DFT results

With DFT-HSE06, we obtain for the rhombohedral Au2AgZn4(0001) surface [#166] (20.7 Å thick film) a N(E) within ~0.2 eV of E_F of 0.242 states/eV per atom. With r2SCAN+SOC, we obtain for the (001) surface of LaPb [I41/amd] (16.6 Å film) a N(E) within ~0.2 eV of E_F of 0.687 states/eV per atom. Calculations on the trigonal Y3PtZn2(10-10) surface [#164] (8.5 Å thick film) with DFT-r2SCAN yield a N(E) within ~0.2 eV of E_F of 0.731 states/eV per atom. Calculations on the (11-20) surface of Ir2RhCo3 [P3m1] (7.9 Å film) with SOGGA yield a N(E) within ~0.2 eV of E_F of 1.308 states/eV per atom, a near-E_F spin polarization of -24.76 % and a largest single-site spin moment (m_max) of 1.879 Bohr magnetons. Calculations on the rhombohedral Zr2GaN(11-20) surface [#160] (9.7 Å thick film) with TM yield a N(E) within ~0.2 eV of E_F of 0.622 states/eV per atom. Calculations on the (100) facet of tetragonal chromium phosphide (CrP) [#109] (10.5 Å thick film) with DFT-r2SCAN yield a N(E) within ~0.2 eV of E_F of 0.560 states/eV per atom, a near-E_F spin polarization of 1.47 % and a largest single-site spin moment (m_max) of 3.411 Bohr magnetons. Calculations on a film, in (100) orientation, of Rh2Ge (t ≈ 11 Å, outermost Rh atoms replaced with Au) with HSEsol yield a N(E) within ~0.2 eV of E_F of 0.446 states/eV per atom. With DFT-PBEsol, we obtain for the tetragonal Ru2PtNiAl4(110) surface [#123] (10.6 Å thick film) (remark: doubtful) a N(E) within ~0.2 eV of E_F of 0.500 states/eV per atom. Calculations on the (001) surface of TaNb3O8 [Immm] (10.5 Å film) with optPBE-vdW yield a N(E) within ~0.2 eV of E_F of 0.460 states/eV per atom. Calculations on the (010) surface of Hf2NbAl [Cmcm] (9.9 Å film) with HSEsol yield a N(E) within ~0.2 eV of E_F of 0.911 states/eV per atom. Calculations on the orthorhombic CaPtAl(100) surface [#62] (14.2 Å thick film) with HSEsol yield a N(E) within ~0.2 eV of E_F of 0.473 states/eV per atom. With rVV10, we obtain for a 2D sheet of orthorhombic OsOF3 [#63] (number of layers: 1) (remark: doubtful: the average over energy may be far from the value at the Fermi level itself, and can even change the other way) a N(E) within ~0.2 eV of E_F of 0.202 states/eV per atom.